orthorhombic Si3 Ti2 V1 (Amm2, #38), (010) facet, 7.5 Å slab; HSE06; D(E) averaged from about 0.2 eV below to about 0.2 eV above EF 0.405 states/eV per atom
cubic Au1 Fe4 Zr1 (F-43m, #216), substitutional Al impurity at the Fe site, 1 out of 16; PBEsol; energy of substitution -0.68 eV
orthorhombic In1 N1 Y2 (Cmcm, #63), (001) facet, 12.0 Å slab; LDA; work function 2.96 eV
SrBiAsS6 (P312); PBEsol; formation enthalpy -0.30 eV atom⁻¹
monoclinic ordered HfS0.5Se1.5 (P21/m, #11), atomically thin sheet, 2L; TASK (remark: doubtful); average electron effective mass 0.43 m_0
rhombohedral N2 Y3 (R-3m, #166), neutral interstitial C, 35 atoms/cell; r²SCAN; D(E) averaged from about 0.4 eV below to about 0.4 eV above EF 0.490 states/eV per atom
trigonal O6 Pt1 Sr1 Te1 (P312, #149), (11-20) facet, 5.2 Å slab; PBEsol; CBM depth below vacuum 6.17 eV
rhombohedral Nb1 Ta6 (R-3, #148), (10-11) facet, 8.2 Å slab; vdW-DF; computed band gap 0.00 eV
monoclinic Cu2 Se1 Sn1 Te3 Zn1 (Cm, #8), (010) facet, 8.5 Å slab; HSE06; CBM depth below vacuum 3.41 eV
orthorhombic In1 Sb2 Zr1 (Amm2, #38), (010) facet, 4.0 Å slab; AM05; computed band gap 0.00 eV
hexagonal Ge6 Hf1 V6 (P6/mmm, #191), (10-11) facet, 7.8 Å slab; HSE06; computed band gap 0.00 eV
monoclinic ordered Ga0.8Al0.2As (Cm, #8); r²SCAN; harmonic average of the effective mass of holes over crystal directions 0.150 m_0